Formula  System  Method  Re–Te nearest-neighbour bond length for charge -1 [Å]  off-center distance of the Re dopant, charge state -1 [Å]
alpha-GeTe  Re_{Ge} center  DD-RSH-CAM  2.64  0.15